alpha-MgCl2 (R-3m), +3% biaxial strain in the (0001) plane | PBE+D3(BJ) | lowest q = 0 optical phonon frequency ν_opt (minus sign if imaginary) 152.7 cm^-1 | mean electronic dielectric constant ε_∞ 2.833
alpha-quartz SiO2 (P3221), -1% biaxial strain in the (0001) plane | BKS (force field) | lowest q = 0 optical phonon frequency ν_opt (minus sign if imaginary) 174.3 cm^-1